When an adlayer of CHC on Ni-terminated δ-Ni2Si(100) (axes b < a < c) (1.05 nm² cell) is calculated with optB88-vdW//rev-vdW-DF2 (remark: not checked against measurements), the mean formation energy per adsorbate (1.0 per nm², against CH4(g) and H2(g)) is 3.25 eV, the mean formation energy per adsorbate (1.9 per nm², against CH4(g) and H2(g)) is 3.24 eV, the mean formation energy per adsorbate (2.9 per nm², against CH4(g) and H2(g)) is 3.25 eV, the mean formation energy per adsorbate (3.8 per nm², against CH4(g) and H2(g)) is 3.26 eV, the mean formation energy per adsorbate (4.8 per nm², against CH4(g) and H2(g)) is 3.40 eV and the mean formation energy per adsorbate (5.7 per nm², against CH4(g) and H2(g)) is 3.50 eV.